DFT results

Mn diffusion along the Σ9 (114)[1-10] symmetric tilt grain boundary in fcc Cu
functional: RPBE
remark: the same calculation in r2SCAN missed its lab check
activation energy including any defect formation (along [1-10]): 1.38 eV
activation energy including any defect formation (along [22-1]): 1.57 eV

near-interface Si dangling-bond defect backed by one N and two C at nitrided SiO₂ on 4H-SiC(112̄0), 0.6 Å into the 4H-SiC from interface 1, total charge 0, reaction: Si-H + NH3 → Si-NH2 + H2
functional: DFT-HSE06
remark: one path at one site in one model; the bonds that change differ from those named; not checked against measurements
forward barrier: 0.84 eV
reverse barrier: 1.42 eV
reaction energy (final less initial state): -0.58 eV

free-standing HfO₂ slab (parent phase: monoclinic P21/c, orientation: (1̄11), cation layers: 6), bare, doped with 2 Y for Hf and 1 O vacancy per 44 Å² cell, dopants in the outermost cation layer
functional: r2SCAN on r2SCAN+rVV10 geometries
remark: not checked against measurements
solution energy (taking up bixbyite Y2O3 and giving off monoclinic HfO2): -0.373 eV per Y
change on doping in the vacuum-level step (face near the dopants minus far face): -1.14 eV

hafnon (HfSiO₄), Ag-for-Hf substitution (Ag_Hf), with the pure elements as reservoirs
functional: DFT-HSE06
remark: a hybrid suits this metal reservoir poorly; not checked against measurements
formation energy with Fermi level in mid gap: 11.53 eV
most stable charge with Fermi level in mid gap: -2 e
formation energy with Fermi level at valence band top (charge +1): 15.73 eV
formation energy with Fermi level at valence band top (charge 0): 16.14 eV
formation energy with Fermi level at valence band top (charge -1): 17.00 eV
formation energy with Fermi level at valence band top (charge -2): 18.77 eV

the reaction CHCCHCC* → CHCC* + CHC* on Al/Ir-terminated IrAl(110) precovered with 15.6 Al per nm², 1.02 nm² cell
functional: optB88-vdW//rev-vdW-DF2
remark: the same calculation in rev-vdW-DF2 missed its lab check on clean surfaces' barriers; the barrier may be too high, as the path starts above the reactants' lowest state; the surface itself rearranges
energy of the transition state less that on the clean surface, both relative to the gas: -0.59 eV

TiI₄ + In(CH₃)₃ → Ti(CH₃)I₃ + In(CH₃)₂I (gas-phase ligand exchange)
functional: ωB97M-V//ωB97X-D3(BJ)
remark: not checked against measurements; part of the path wasn't followed, so the barrier may be higher
transition-state enthalpy at 298 K (relative to the separated reactants, singlet path): 7.1 kJ/mol

monoclinic HfO₂, Ta–Al complex (Ta_Hf–Al_Hf), charge -1, spin 1/2, about C1 symmetry, nucleus: Hf with 7 O at 2.05 to 2.29 Å, 3.24 Å from the atom with the most spin
functional: PBEsol on HSE06 geometries
remark: hardly checked against measurements for such a metal; the isotropic part lacks core polarization
isotropic ¹⁷⁷Hf hyperfine coupling a: -7.03 MHz
axial ¹⁷⁷Hf hyperfine coupling b (A∥ = a + 2b): 1.59 MHz

amorphous In-Ga-O with In:Ga = 1:5, O atom (of a hydroxyl; neighbours Ga at 1.87 Å (which has 4 O), Ga at 1.99 Å (5 O); H at 0.969 Å; 0.97 Å from the defect) at interstitial H (charge +1; as a hydroxyl; nearest metals Ga at 2.4 Å, Ga at 2.5 Å, Ga at 2.6 Å, Ga at 3.0 Å and Ga at 3.4 Å)
functional: HSE06 ΔSCF on r2SCAN geometries
remark: a learned potential made the glass; without the cell's charged background, about 0.2 eV higher per unit of positive charge
core-level O 1s binding-energy shift (relative to its element's mean in the defect-free film): 1.86 eV

TaB₂ in P6/mmm, hexagonal, Fᵢ diffusion, at the highest saddle for diffusion in three dimensions, F next to 2 B
functional: DFT-r2SCAN
remark: the real crystal is probably full of vacancies, unlike this ideal one; rough, from a coarse k-mesh
relaxation volume: 16.4 Å³

polar orthorhombic (Pca21) HfO2 with N on 3.12% of the anion sites and H on 3.12% of the anion sites, stress-free, Hf32O60N2H2 cell
functional: r2SCAN+rVV10
effective coordination number of H: 2.9
mean bond length of H: 2.193 Å

gas-phase protolysis SiH(N(CH3)2)3 + CH3SH → Si(N(CH3)2)3(SCH3) + H2
functional: transition-state theory with Eckart tunneling on ωB97M-V//ωB97X-D3(BJ)
remark: this method missed its lab check on rates
log10 of the reaction probability per collision (100 °C, high-pressure limit): -30.7
log10 of the reaction probability per collision (200 °C, high-pressure limit): -25.5
log10 of the reaction probability per collision (300 °C, high-pressure limit): -22.1
log10 of the reaction probability per collision (400 °C, high-pressure limit): -19.6

near-interface Ge vacancy in pseudomorphic Ge on Si(001), 0.7 Å into the Ge from interface 1, at a site bonded to 2 Ge + 2 Si, Fermi level at the VBM of Ge, against Ge
functional: DFT-HSE06
remark: one site in one model; not checked against measurements
formation energy (charge 0): 2.65 eV
formation energy (charge -1): 2.65 eV
formation energy (charge -2): 2.86 eV

AlN, Fe-for-Al substitution (Fe_Al), charge +1, spin 2, about C3v symmetry, nucleus: Al with 4 N at 1.87 to 1.90 Å, 3.14 Å from the atom with the most spin, mean of 6 alike
functional: DD-PBE0 on HSE06 geometries
remark: the isotropic part lacks core polarization
isotropic ²⁷Al hyperfine coupling a: 4.21 MHz
axial ²⁷Al hyperfine coupling b (A∥ = a + 2b): 0.86 MHz

Fe_5 on a bare (110)-oriented rutile TiO₂ substrate, unreacted with the surface
functional: rev-vdW-DF2
remark: the same calculation in r2SCAN+rVV10 missed its lab check; depends on the slab's thickness
energy of the heaped or upright form less the flat-lying form: -0.46 eV

the reaction Ni(Me-amd)2* + H* → Ni(Me-amd)* + HMe-amd* on Al-terminated NiAl(100), HMe-amd: N,N'-dimethylacetamidine, Me-amd: N,N'-dimethylacetamidinate
functional: harmonic transition-state theory on optB88-vdW//rev-vdW-DF2
remark: the same calculation in rev-vdW-DF2 missed its lab check on barriers; a lower path, on which other bonds change too, may exist; the barrier may be far too high, as the path may not begin at the reactant's lowest pose
log10 of the forward rate constant in s⁻¹ (200 °C, per site at unit coverages): -5.0
log10 of the forward rate constant in s⁻¹ (300 °C, per site at unit coverages): -1.8
log10 of the forward rate constant in s⁻¹ (400 °C, per site at unit coverages): 0.4
log10 of the backward rate constant in s⁻¹ (300 °C, per site at unit coverages): -5.3

Cu in place of Sc at the Al₃Sc(111) / TaN(0001) (WC-type, N-terminated) coincidence interface, most stable site, one solute atom per 0.87 nm², matched at 1:4 surface cells, rotated by 0°, TaN strained by -1.6% and -1.6%
functional: DFT-r2SCAN
remark: an idealized interface, with no sites tried inside the TaN
shortest Cu-Al distance from the solute: 2.43 Å
shortest Cu-N distance from the solute: 2.53 Å
Bader charge of the Cu solute: -1.08 e
Voronoi volume of the Cu solute: 13.5 Å³

zinc-blende GaP in F-43m, Si on Ga's site next to interstitial H, charge +1, spin 1/2, about C3v symmetry, nucleus: Ga with 4 P at 2.34 to 2.35 Å, 2.34 Å from the atom with the most spin, mean of 3 alike
functional: DFT-HSE06
remark: this charge is never the stable one
net spin on the atom (in its Voronoi cell): 0.002 electrons
net s spin on the atom (in its PAW sphere): -0.002 electrons
net p spin on the atom (in its PAW sphere): -0.008 electrons
net d spin on the atom (in its PAW sphere): 0.007 electrons

zinc-blende InP in F-43m, In on P's site, charge -2, atom: P with 4 In at 2.52 to 2.59 Å, 4.3 Å from the defect
functional: r2SCAN ΔSCF
remark: such values missed their lab check, which had only other elements; one k-point can split like atoms by about 0.3 eV
core-level P 2p binding-energy shift (relative to the perfect crystal): -0.57 eV
initial-state part of the P 2p shift (relative to the perfect crystal): -0.55 eV
final-state (screening) part of the P 2p shift (relative to the perfect crystal): -0.02 eV

initially bare NbN(100), after replacing 5.2 N per nm² by 3 F each, removal of one surface atom as NbF2(g), 0.78 nm² cell
functional: rev-vdW-DF2//r2SCAN+rVV10
remark: not checked against measurements; a rebuilt layer, which a real surface needn't reach; an upper bound; the slab may be too thin
removal energy (at the easiest site found, with any ligands taken from the surface): 5.21 eV

Ga dangling bond back-bonded to three N atoms near the SiO₂/GaN(11̄00) interface, 0.7 Å into the GaN from interface 2, total charge 0, reaction: Ga• + H2O → Ga-OH + H
functional: RPBE
remark: one path at one site in one model; a doubtful saddle; no saddle lies above both ends; not checked against measurements
reverse barrier: 0.00 eV

TiF₂* → TiF* + F* on C-precovered, Al-terminated Al₃Ti(110) (10.7 C/nm²), 1.4 nm² cell
functional: harmonic transition-state theory on optB88-vdW//rev-vdW-DF2
remark: the same calculation in rev-vdW-DF2 missed its lab check on clean surfaces' barriers; the surface itself rearranges; the layer rearranges into a lower form than its reference; an adsorbed state may be short-lived; the layer has a lower arrangement that the search missed; the saddle has no imaginary mode on a rigid slab; counts from the reactant's rearranged layer; the top may be too high, as its layer is in a higher form than the reactant's; may include a further rebuilding of the surface; the saddle is mainly another motion than the bond's breaking
log10 of the forward rate constant in s⁻¹ (200 °C): 5.7
log10 of the forward rate constant in s⁻¹ (300 °C): 7.0
log10 of the forward rate constant in s⁻¹ (400 °C): 7.9

splitting of adsorbed CCHCHCHC into adsorbed CCHCCHC and one hydrogen adatom on the silicon-terminated (210) face of TiSi (axis lengths b < c < a)
functional: rev-vdW-DF2
remark: this method missed its lab check
activation barrier from the adsorbed reactant: 1.14 eV

otherwise clean (101̄0)-oriented GaN surface, reaction CH3* + H* → CH4(g) (recombinative desorption) at two bonded surface atoms (B-CH3 and N-H), 1.32 nm² cell
functional: transition-state theory on r2SCAN+rVV10
remark: this method missed its lab check on barriers
log10 of the rate constant of crossing the barrier in s⁻¹ (700 °C): 3.1
log10 of the rate constant of crossing the barrier in s⁻¹ (900 °C): 4.9
log10 of the rate constant of crossing the barrier in s⁻¹ (1100 °C): 6.2

NbAl3 in I4/mmm, dissolved Ni, rich limits set by the pure elements or spontaneous vacancies, ignoring other compounds
functional: DFT-r2SCAN
remark: this method missed its lab check
equilibrium activation energy of diffusion by Al vacancies, from its most stable site (Nb-rich): 3.74 eV
equilibrium activation energy of diffusion by Al vacancies, from its most stable site (Al-rich): 5.27 eV

SnO₂ in P4₂/mnm, tetragonal, rutile-type structure, in shear on (010) along [001], other stresses relaxed
functional: DFT-r2SCAN
lowest phonon frequency (over a small supercell's wavevectors without the translations, negative if imaginary, at 38.5% shear strain): 0.71 THz

SiO2 on Si(001) (model 3), regular Si-Si bond with added NH (charge 0; 1.2 Å into the Si from the interface; nearest its centre are N at 0.2 Å, H at 1.1 Å and Si at 1.6 Å) in a stack
functional: PBEsol on HSE06 geometries
remark: atoms' shifts narrowly missed their lab check; one small model of the interface
initial-state Si 2p binding-energy shift caused by the defect (one atom 1.6 Å from the defect's centre, the lower in value of 2 sorts there): -0.07 eV
initial-state Si 2p binding-energy shift caused by the defect (one atom 1.6 Å from the defect's centre, the higher in value of 2 sorts there): 0.20 eV
initial-state O 1s binding-energy shift caused by the defect (one atom 2.5 Å from the defect's centre): 0.13 eV
initial-state O 1s binding-energy shift caused by the defect (one atom 2.6 Å from the defect's centre): -0.06 eV
initial-state O 1s binding-energy shift caused by the defect (one atom 2.7 Å from the defect's centre): -0.02 eV
initial-state O 1s binding-energy shift caused by the defect (one atom 2.9 Å from the defect's centre): 0.14 eV

amorphous SiC:H dielectric whose H atomic fraction is 42% (represented by Si₄₀C₄₄H₆₀), reaction Si-CH3 + H2S → Si-SH + CH4 of one molecule with one Si-CH3 bond, at one 1.88 Å bond picked as typical, with the attacked Si bonded to 4 C, and the leaving C to 3 H and 1 Si at angles of 106°, 108° and 120° to the bond, in the product
functional: r2SCAN+rVV10
remark: the glass is a bond-switching model
distance from the attacked Si to the molecule's S: 2.18 Å

RuO₂ in P4₂/mnm, tetragonal, F interstitial defect (Fᵢ), another low site, F next to 2 Ru and 4 O, host O displaced off the lattice sites, 1.19 Å from the nearest ideal O site
functional: RPBE on rescaled r2SCAN geometries
remark: not checked against measurements; run without spin, though r2SCAN would give the crystal moments
relative energy (above r2SCAN's most stable site, which has F next to 3 Ru and 4 O, host O displaced off the lattice sites; without zero-point energy): -0.04 eV

Ir in Fm3̄m, cubic, vanadium atoms randomly occupying iridium lattice sites, 12.0 per 100 lattice sites
functional: DFT-PBEsol
density of states at the Fermi level: 0.85 states/(eV atom)

ZrB₂ in P6/mmm, hexagonal, Fᵢ diffusion, in the slowest direction, along [001]
functional: RPBE + harmonic transition-state theory on rescaled r2SCAN geometries and vibrations
remark: not checked against measurements; most of the impurity would be trapped at vacancies, so a measured diffusivity would be lower
log10 of the diffusivity in m²/s (100 °C): -24.0
log10 of the diffusivity in m²/s (400 °C): -15.7
log10 of the diffusivity in m²/s (800 °C): -11.9
activation energy of diffusion (Arrhenius slope at 400 °C): 1.38 eV
log10 of the diffusion prefactor D0 in m²/s (400 °C): -5.4

GaAs, Ag-for-Ga substitution (Ag_Ga), charge -1, spin 1/2, about C1 symmetry, nucleus: Ga with 4 As at 2.43 to 2.47 Å, 2.43 Å from the atom with the most spin
functional: DD-PBE0 on HSE06 geometries
remark: sensitive to the k-mesh
net spin on the atom (in its Voronoi cell): 0.010 electrons

ferroelectric Pca2_1 ZrO₂(001) film sandwiched between Ti-terminated TiN(111) electrodes under short-circuit conditions, 10 cation planes thick, rock-salt TiN strained to fit the film, abrupt single-domain model, polarization counted from cubic fluorite, at the interface that the polarization points away from
functional: r2SCAN+rVV10
remark: not checked against measurements
areal density of contacts from the film's O to the electrode's Ti: 22.5 per nm²
shortest length of contacts from the film's O to the electrode's Ti: 2.08 Å
mean length of contacts from the film's O to the electrode's Ti: 2.15 Å
areal density of contacts from the film's Zr to the electrode's Ti: 26.3 per nm²
shortest length of contacts from the film's Zr to the electrode's Ti: 2.92 Å
mean length of contacts from the film's Zr to the electrode's Ti: 3.46 Å